| Formula | Case | Functional | Br-Br distance at the transition state (a bond that the reaction breaks) [Å] |
|---|---|---|---|
| Si(100)-2×1 with the dangling bond of every dimer atom saturated by one H | etch step Br2(g) → Br (held as an anion, near the surface but with no covalent bond to it) + Br (on a further Si and a further Si), with the surface's Si-Si parted (the first reaction of Br2 near the Si-Si back bond of (*Si)2(*SiH)SiBr), periodic slab with a lateral area of 1.18 nm² | r²SCAN+rVV10 | 2.63 |